HfPtSe4 (hafnium platinum selenide) (P2/m) by mBJ => harmonic average of the effective mass of holes over crystal directions 0.364 m_0
Al2As6B3Ga (P3m1) by DFT-r2SCAN => harmonic average of the effective mass of holes over crystal directions 0.255 m_0
SnCdS2, sheet, on the lattice of SnCdSe2 by DFT-PBEsol => harmonic average of the effective mass of holes over crystal directions 0.607 m_0
silver copper sulfide (Pnma), +0.5% uniaxial strain along [010] by WC => harmonic average of the effective mass of holes over crystal directions 0.543 m_0
MgCd4S5 (magnesium cadmium sulfide) (I-4) by DFT-PBEsol => harmonic average of the effective mass of holes over crystal directions 0.368 m_0
SrCaTi2O6 (I-42m), +4.5% shear strain between [100] and [001] by r2SCAN+D3(BJ) (remark: doubtful) => harmonic average of the effective mass of holes over crystal directions 2.158 m_0
h-BN (P63/mmc) by revPBE (remark: doubtful) => harmonic average of the effective mass of holes over crystal directions 1.012 m_0
palmierite-type O8P2Sr3, +2% uniaxial strain along [11-20], other dimensions held by LAK => harmonic average of the effective mass of holes over crystal directions 2.232 m_0, total energy per atom referenced to zero strain 2.207 meV atom⁻¹, uniaxial stress σ (positive in tension) 2.974 GPa